1. 4H-SiC, gallium dopant on a silicon site paired with an oxygen dopant on a carbon site, 4H polytype, charge 0, C1 symmetry, atom: the defect's O, with 2 Si and 1 Ga as neighbours: r2SCAN meta-GGA single-atom spring constant k$_{max}$ along the stiffest direction with all other atoms clamped 19.8 eV/Å², on-site force constant along the intermediate principal axis (all other atoms fixed) 11.0 eV/Å², lowest eigenvalue of the single-atom Hessian (all other atoms frozen) 5.05 eV/Å²
2. amorphous In-Zn oxide (In:Zn = 1:1), O atom (bonded to 4 Zn at 1.90 to 2.36 Å), defect-free, quenched sample 5: r2SCAN meta-GGA (remark: such values missed their lab check; a learned potential made the glass) ¹⁷O quadrupole coupling constant (C_Q) 2.38 MHz, electric-field-gradient (EFG) asymmetry η 0.36
3. clean Cu(111) surface, surface Cu atom (bonded to 9 Cu, and to Br of the adsorbate; level with the adsorbate-free surface's top heavy atom; one of 3 alike) beside reacted SiH2Br2 (split into BrH2Si (on Cu) and Br (on Cu)), areal coverage of 1.14 per square nanometer: r2SCAN+rVV10 (remark: other products may be lower) length of the shortest copper–copper bond 2.48 Å, maximum Cu–Cu bond length 2.59 Å, Cu–Br bond length to the adsorbate 2.53 Å
4. HfO$_{2}$ (Pca2$_{1}$), tantalum dopant on a hafnium site paired with a zirconium dopant on a hafnium site, charge -1, spin 1, about C1 symmetry, nucleus: Zr with 7 O at 2.06 to 2.32 Å, part of the defect, 3.34 Å from the atom with the most spin: HSE06 hybrid DFT (remark: hardly checked against measurements for such a metal; the isotropic part is numerically unsure by about 3 MHz; the electron may be partly the host's own; the isotropic part lacks core polarization) ⁹¹Zr isotropic hyperfine coupling constant 5.53 MHz